Simulation summary

PET-MAD-S 1.6 (machine-learned potential) predicts that the neutral V_La defect in Ge2LaRh (Cmcm, No. 63) (32 atoms per supercell, pure elements as reference) has a formation energy of 4.25 eV.

HSE06 gives the neutral V_Pb defect (site 3 of 5) in ordered PbSe0.375Te0.625 (P2/m, No. 10) (32 atoms per supercell, pure elements as reference) (remark: doubtful: it includes the strain energy of another functional's geometry) a formation energy of 2.27 eV.

PBEsol gives the neutral Sr_Ca defect (site 3 of 3) in Ag6Ca5Sr (P2/m, No. 10) (24 atoms per supercell, pure elements as reference) a formation energy of 0.22 eV.

PBEsol predicts that a neutral Fe interstitial in marcasite FeS2 (Pnnm) (24-atom cell, Fe-rich) has a formation energy of 2.39 eV.

HSE06 predicts that the neutral V_P defect (site 3 of 3) in As2In6P3Sb (Pm, No. 6) (24 atoms per supercell, pure elements as reference) (remark: doubtful: it includes the strain energy of another functional's geometry) has a formation energy of 2.93 eV.

r2SCAN+SOC predicts that the neutral B_i defect in RuZn2Zr3 (P-3m1, No. 164) (36 atoms per supercell, pure elements as reference) (remark: doubtful: it includes the strain energy of another functional's geometry) has a formation energy of 0.00 eV.

HSE06 gives the neutral Au_Si defect in Al4Au2SiY (P4/nmm, No. 129) (32 atoms per supercell, pure elements as reference) (remark: doubtful: it includes the strain energy of another functional's geometry) a formation energy of -0.24 eV.

BEEF-vdW gives the neutral Ge_In defect (5-fold site) in GeIn3O6 (Cmc21, No. 36) (40 atoms per supercell, pure elements as reference) (remark: doubtful: it includes the strain energy of another functional's geometry) a formation energy of 0.31 eV.